We ran PBE+D3(BJ) on a nanosheet of GaInSe$_{2}$ (two layers, parallel, Se over Ga) (remark: doubtful) and found that its ionization energy is 5.4 eV. When AlAs$_{2}$GaIn$_{2}$P$_{2}$ (space group Pmm2) (2 + 2 superlattice) is calculated with PET-MAD-S 1.6 (machine-learned potential), the volume is 24 Å³/atom. We ran revPBE+D3(BJ) on SrCa (space group Pmmm) (3 + 3 superlattice) and found that its density of states within about 0.4 eV of the Fermi level is 1.174 states/eV per atom. We ran DFT-r2SCAN on S$_{6}$SeSn$_{4}$Te (space group C2) (1 + 1 superlattice) and found that its density is 3.897 g/cm³, its mean distance to the nearest neighbour is 2.453 Å, its lattice constant a is 11.60 Å, its lattice constant b is 5.964 Å, its lattice constant c is 12.12 Å and its β of the conventional cell is 117.4 °. When CdHgZn2Te4 (space group P3m1) (2 + 2 superlattice) is calculated with MACE-MPA-0 (machine-learned potential), the energy of formation is -0.4 eV/atom. We ran PET-OMAD-S (machine-learned potential) on Al$_{2}$BaGa$_{2}$ (space group Cmm2) (2 + 2 superlattice) and found that its energy of formation is -0.3 eV/atom. We ran DFT-PBE on O$_{3}$Sc$_{2}$ (space group P-3m1) and found that its energy of formation is -3.4 eV/atom. Measurements on O3Sc2 (Ia-3) find a formation enthalpy of -1910.6 kJ/mol. We ran DFT-PBEsol on zinc-blende AlAs (space group F-43m) and found that its density is 3.691 g/cm³, its mean distance to the nearest neighbour is 2.460 Å, its lattice constant a is 5.681 Å and its mean distance from As to its 4 nearest neighbours is 2.460 Å. Experimentally, it has a density of 3.7 g/cm³ (zincblende, 298 K) and a = 5.662 Å.